When a neutral Ga vacancy (site 2 of 5) in InGa5AlAs7 [R3m] (42-atom cell) is calculated with GGA-PBEsol, the largest spin moment on one atom is 0.112 μB.
We ran HSE on Se substituting for S in MoSTe [P-6m2] (1 in 8) and found that its computed gap between filled and empty levels is 0.000 eV.